Simulation summary

* rubidium lithium molybdate (space group Cc, No. 9): r2SCAN meta-GGA bulk modulus K 23 GPa
* Al₂Mg₂S₃Te₂ (space group P3̄m1, No. 164): r2SCAN+rVV10 bulk modulus K 36 GPa
* Li₄O₁₆Sn₃V₅ (space group P1, No. 1): r2SCAN+U+rVV10 bulk modulus K 146 GPa
* FeGaGe (space group Fddd, No. 70): r2SCAN meta-GGA bulk modulus K 85 GPa
* Ag2MnSiSe4 (space group Pc): r2SCAN meta-GGA bulk modulus K 52 GPa
* SSb₂Te₂ (space group R3̄m, No. 166): r2SCAN+rVV10 bulk modulus K 32 GPa
* Hf₃OZn (space group Pm3̄m, No. 221): r2SCAN meta-GGA bulk modulus K 149 GPa
* quaternary Heusler MnCoRhSn (space group F-43m): r2SCAN meta-GGA bulk modulus K 168 GPa
* Al₆GeW (space group Pm3̄, No. 200): r2SCAN meta-GGA bulk modulus K 125 GPa
* Co₄FeNi₄ (space group I4/mmm, No. 139): r2SCAN meta-GGA bulk modulus K 216 GPa
* cubic perovskite rubidium lead trichloride: r2SCAN meta-GGA bulk modulus K 24 GPa
* rhodium sesquioxide (space group R3̄c, No. 167): r2SCAN meta-GGA bulk modulus K 251 GPa
* NiRh₂Sr₂ (space group Cmce, No. 64): r2SCAN meta-GGA bulk modulus K 69 GPa
* C₃Ta₂Zr (space group P3̄m1, No. 164): r2SCAN meta-GGA bulk modulus K 301 GPa
* ZnW2O6 (space group Pmn21): r2SCAN+U bulk modulus K 159 GPa
* PbSn₃Te₄ (space group Pm3̄m, No. 221): r2SCAN+rVV10 bulk modulus K 46 GPa